DFT results

r2SCAN+rVV10 gives the reaction Ga(CH3)3(g) → Ga(CH3)2* + CH3* (dissociative adsorption) at the two atoms of one dimer (bare As and bare As) on clean GaAs(001)-c(4×4)β (the dimer is the middle one of its block, 1.28 nm² cell) a transition-state interatomic distance of the Ga–As bond made in the reaction of 4.17 Å, a transition-state interatomic distance of the C–As bond made in the reaction of 2.26 Å, a R(Ga-C) in the transition-state geometry, bond broken of 2.40 Å and a lower bound on the imaginary vibrational wavenumber of the transition state of 212 1/cm.